DFT results

Zr-Co-Ga compound Zr₆CoGa₂ (P6̄2m)
functional: r2SCAN
intermediate-to-maximum principal plasma frequency ratio: 0.42
solar absorption efficiency of a flat surface: 42 %
luminous transmittance in daylight (10 nm film): 23 %
plasmonic FOM (−Re ε/Im ε) at 633 nm: 0.00
reflectance at 633 nm: 52 %
polarization-dependent reflectance difference (633 nm): 4 points

Sr2CuGa (R3m)
functional: r2SCAN
intermediate-to-maximum principal plasma frequency ratio: 1
solar absorption efficiency of a flat surface: 34 %
luminous transmittance in daylight (10 nm film): 50 %
plasmonic FOM (−Re ε/Im ε) at 633 nm: 0.77
reflectance at 633 nm: 62 %
polarization-dependent reflectance difference (633 nm): 4 points

manganese copper antimonide (MnCuSb₂) (P3̄m1)
functional: r2SCAN
intermediate-to-maximum principal plasma frequency ratio: 1
solar absorption efficiency of a flat surface: 33 %
luminous transmittance in daylight (10 nm film): 19 %
plasmonic FOM (−Re ε/Im ε) at 633 nm: 0.51
reflectance at 633 nm: 69 %
polarization-dependent reflectance difference (633 nm): 6 points

Np-Bi compound NpBi₃ (Pm3̄m)
functional: r2SCAN
intermediate-to-maximum principal plasma frequency ratio: 1
solar absorption efficiency of a flat surface: 34 %
luminous transmittance in daylight (10 nm film): 14 %
plasmonic FOM (−Re ε/Im ε) at 633 nm: 0.20
reflectance at 633 nm: 65 %
polarization-dependent reflectance difference (633 nm): 1 points

Sc-Co-Ru compound Sc₃CoRu₂ (Cmmm)
functional: r2SCAN
intermediate-to-maximum principal plasma frequency ratio: 0.71
solar absorption efficiency of a flat surface: 43 %
luminous transmittance in daylight (10 nm film): 29 %
plasmonic FOM (−Re ε/Im ε) at 633 nm: 0.00
reflectance at 633 nm: 46 %
polarization-dependent reflectance difference (633 nm): 8 points

Th-Cu-Sn compound Th₂Cu₂Sn (P4/mbm)
functional: r²SCAN+rVV10
intermediate-to-maximum principal plasma frequency ratio: 1
solar absorption efficiency of a flat surface: 37 %
luminous transmittance in daylight (200 nm film): 0.00 %
plasmonic FOM (−Re ε/Im ε) at 555 nm: 0.42
reflectance at 555 nm: 62 %
polarization-dependent reflectance difference (555 nm): 6 points

Hf-Sn compound Hf₂Sn (Pnma)
functional: r2SCAN
intermediate-to-maximum principal plasma frequency ratio: 0.84
solar absorption efficiency of a flat surface: 45 %
luminous transmittance in daylight (10 nm film): 21 %
plasmonic FOM (−Re ε/Im ε) at 633 nm: 0.00
reflectance at 633 nm: 53 %
polarization-dependent reflectance difference (633 nm): 6 points

barium aluminum silicide (Ba₃Al₃Si₂) (Cmcm)
functional: r2SCAN
intermediate-to-maximum principal plasma frequency ratio: 0.47
solar absorption efficiency of a flat surface: 55 %
luminous transmittance in daylight (10 nm film): 33 %
plasmonic FOM (−Re ε/Im ε) at 800 nm: 0.00
reflectance at 800 nm: 42 %
polarization-dependent reflectance difference (800 nm): 14 points

AlB2-type manganese diboride (P6/mmm)
functional: r2SCAN
intermediate-to-maximum principal plasma frequency ratio: 0.99
solar absorption efficiency of a flat surface: 46 %
luminous transmittance in daylight (10 nm film): 30 %
plasmonic FOM (−Re ε/Im ε) at 633 nm: 0.00
reflectance at 633 nm: 51 %
polarization-dependent reflectance difference (633 nm): 3 points

Rh-Pt-Zn-Sn compound RhPtZn₃Sn₂ (P6₃/mmc)
functional: r2SCAN
intermediate-to-maximum principal plasma frequency ratio: 1
solar absorption efficiency of a flat surface: 38 %
luminous transmittance in daylight (10 nm film): 31 %
plasmonic FOM (−Re ε/Im ε) at 800 nm: 0.56
reflectance at 800 nm: 59 %
polarization-dependent reflectance difference (800 nm): 27 points

MnFeGa2 (I4/mmm)
functional: r²SCAN+rVV10
intermediate-to-maximum principal plasma frequency ratio: 0.96
solar absorption efficiency of a flat surface: 46 %
luminous transmittance in daylight (10 nm film): 23 %
plasmonic FOM (−Re ε/Im ε) at 633 nm: 0.00
reflectance at 633 nm: 48 %
polarization-dependent reflectance difference (633 nm): 4 points

Sc-Re-Al compound ScReAl (Imma)
functional: r2SCAN
intermediate-to-maximum principal plasma frequency ratio: 0.98
solar absorption efficiency of a flat surface: 41 %
luminous transmittance in daylight (200 nm film): 0.00 %
plasmonic FOM (−Re ε/Im ε) at 555 nm: 0.01
reflectance at 555 nm: 53 %
polarization-dependent reflectance difference (555 nm): 8 points

zirconium gallium carbide (Zr₄GaC₂) (Cmcm)
functional: r2SCAN
intermediate-to-maximum principal plasma frequency ratio: 0.69
solar absorption efficiency of a flat surface: 52 %
luminous transmittance in daylight (10 nm film): 31 %
plasmonic FOM (−Re ε/Im ε) at 633 nm: 0.00
reflectance at 633 nm: 43 %
polarization-dependent reflectance difference (633 nm): 8 points

Zr5Si4 (P41212)
functional: r2SCAN
intermediate-to-maximum principal plasma frequency ratio: 1
solar absorption efficiency of a flat surface: 48 %
luminous transmittance in daylight (10 nm film): 24 %
plasmonic FOM (−Re ε/Im ε) at 633 nm: 0.00
reflectance at 633 nm: 49 %
polarization-dependent reflectance difference (633 nm): 4 points

barium osmium silicide (BaOsSi) (P4/nmm)
functional: r2SCAN
intermediate-to-maximum principal plasma frequency ratio: 1
solar absorption efficiency of a flat surface: 61 %
luminous transmittance in daylight (10 nm film): 54 %
plasmonic FOM (−Re ε/Im ε) at 633 nm: 0.00
reflectance at 633 nm: 27 %
polarization-dependent reflectance difference (633 nm): 11 points

bismuth tungsten oxide (Bi₁₂WO₂₀) (I23)
functional: r2SCAN
intermediate-to-maximum principal plasma frequency ratio: 1
solar absorption efficiency of a flat surface: 81 %
luminous transmittance in daylight (10 nm film): 91 %
plasmonic FOM (−Re ε/Im ε) at 633 nm: 0.00
reflectance at 633 nm: 9 %
polarization-dependent reflectance difference (633 nm): 0 points